- Sn2PdAu in P-3m1: PET-OMAD-S (machine-learned potential) frequency of the lowest Γ-point optical mode (negative values denote imaginary frequencies) 77.33 cm^-1
- WMoB4 in P63mc: DFT-PBEsol ρ 9.878 g cm⁻³, average nearest-neighbor distance 1.932 Å
- NbTaK2O6 in P4mm, -0.8% biaxial strain parallel to (001): HSE06@PBE calculated VBM–CBM gap 3.5 eV; vs experimental value: unstrained KTa0.5Nb0.5O3 (alloy): band gap = 3.6 eV
- LiCH3O3 in Pna2_1: PBEsol0 calculated VBM–CBM gap 7.9 eV
- Co2RbKO3 in R-3m, fixed KRbSn2O3 cell: vdW-DF-C09 average DOS within approximately ±0.2 eV of the Fermi level 0.526 states/eV per atom, degree of spin polarisation around E_F -23.68 %, largest atomic spin magnetic moment 1.204 μB
- MoVS4 in P-6m2, fixed TaMoS4 cell: PBE+D3(BJ) average nearest-neighbor distance 2.396 Å, mean distance between the vanadium site and the 6 closest atoms 2.374 Å
- AuPdCoFe in Pmmm: DFT-PBEsol average DOS within approximately ±0.2 eV of the Fermi level 0.880 states/eV per atom, avg. Fermi velocity v_F 3.035 10⁵ m/s, degree of spin polarisation around E_F -66.04 %, largest atomic spin magnetic moment 3.012 μB
- ordered Ge0.25Si0.75O2 in P321: PBE0@PBE calculated VBM–CBM gap 6.6 eV
- Mg2Cd2SiGeO8 in Imm2: MACE-MPA-0 (machine-learned potential) (remark: without LO-TO splitting) top zone-centre optical mode 763 cm^-1
- PtAg4 in Im-3m: revTPSS (remark: doubtful: it includes the strain energy of another functional's geometry) E_f 0.6 eV per atom
- CaF2 in P4/mmm: PBE+D4 relative energy (fluorite-type polymorph taken as zero) 261.3 meV per atom
- RuNi in P4/mmm, on the lattice of RuIr: DFT-PBE frequency of the lowest Γ-point optical mode (negative values denote imaginary frequencies) 122.8 cm^-1
- E-phase NiTiSi, -1.5% biaxial strain parallel to (010): DFT-PBEsol maximum distance from Si to its first-shell neighbors 2.608 Å, strain component in the direction normal to (010) 1.397 %
- Al2BP3 in P3m1, fixed Ga2BP3 cell: SCAN electron effective mass 0.35 m₀
- MgSrBaTeO6 in F-43m: DFT-PBEsol lattice parameter a 8.015 Å, ρ 6.099 g cm⁻³, average nearest-neighbor distance 2.128 Å
- 1T-HfSe2 in P-3m1, -0.5% biaxial strain parallel to (0001): CHGNet 0.3.0+D3(BJ) (machine-learned potential) (remark: without LO-TO splitting) top zone-centre optical mode 211 cm^-1
- ZnCdMg2O4 in P3m1, -1% biaxial strain parallel to (11-20): DFT-PBEsol lattice parameter a 3.308 Å, c 10.64 Å, ρ 4.730 g cm⁻³, average nearest-neighbor distance 1.985 Å, shortest O–neighbor distance in the first coordination shell 1.951 Å, maximum distance from O to its first-shell neighbors 2.198 Å
- face-centered cubic Mo: CHGNet 0.3.0 (machine-learned potential) (remark: doubtful: the cell is unstable against strain in DFT) elastic constant C11 164.8 GPa, elastic constant C12 234.9 GPa, elastic constant C44 9.36 GPa
- ordered AlP0.75As0.25 in Cm: RPBE+D3 (remark: doubtful) electron effective mass 0.33 m₀
- tetragonal NbKO3, +0.75% biaxial strain parallel to (001): DFT-PBE E(ε) − E(0) 1.313 meV per atom, average of the two in-plane principal stresses (tension taken as positive) 2.000 GPa
- AsP, sheet, -1.5% biaxial strain in its plane: HSE06@PBE ionisation energy 4.6 eV
- cubic AlP: PBE+D3 cell volume per atom 21 Å³/atom
- Nb2HfCN2 in P3m1, +3% biaxial strain parallel to (0001): DFT (LDA) strain component in the direction normal to (0001) -2.671 %
- Ga2S2Te in I4_1md, +3.6% biaxial strain parallel to (001): DFT-PBEsol strain component in the direction normal to (001) -1.868 %